Calculated properties

Zr3ZnN(130) surface in Cmcm | PBEsol | work function 3.77 eV
Mg8Ge7CAs12P4 in P1 | r2SCANh | energy of formation -0.28 eV per atom